Calculated properties

compound & case & functional & remark & E$_{ads}$ − E$_{ads}$(clean surface), positive if weaker [eV] \\
\hline
Ru(tmm)(CO)3 adsorbed on Ru(10-15) precovered with 8.9 NH per nm² & 1.69 nm² cell, tmm: trimethylenemethane & RPBE//rev-vdW-DF2 & the same calculation in rev-vdW-DF2 missed its lab check on clean surfaces; it may split as it lands & 3.56 \\
CH2 adsorbed on Si-terminated PtSi(011) (axes b < a < c) precovered with 3.8 CH3 per nm² & lateral cell area: 1.58 nm² & RPBE//rev-vdW-DF2 & the same calculation in rev-vdW-DF2 missed its lab check on clean surfaces; an adsorbed state may be short-lived & 0.02 \\
H$_{2}$O$_{2}$(ads) on Rh(111) with an initial EtCp coverage of 1.9 per nm² & lateral cell area: 1.57 nm² & RPBE//rev-vdW-DF2 & the same calculation in rev-vdW-DF2 missed its lab check on clean surfaces; an adsorbed state may be short-lived; the clean surface's cell may differ in width & -0.21 \\
Al(CH3CH(CH2)CH3)3 adsorbed on Al-terminated RuAl(100) precovered with 6.2 CO per nm² & lateral cell area: 1.61 nm² & RPBE//rev-vdW-DF2 & the same calculation in rev-vdW-DF2 missed its lab check on clean surfaces; the layer rearranges into a higher form than its reference, and a lower one may exist; an adsorbed state may be short-lived; it binds differently on the clean surface & 1.22 \\